Within r2SCAN+rVV10, SrSe2F10 (C2/c) is found to have an average on-site force constant of Sr of 80 N/m, an average on-site force constant of Se of 497 N/m and an average on-site force constant of F of 134 N/m.
Within r2SCAN+U, V<sub>4</sub>BaO<sub>9</sub> (P2/c, #13) is found to have an average on-site force constant of Ba of 58 N/m, an average on-site force constant of V of 440 N/m and an average on-site force constant of O of 229 N/m.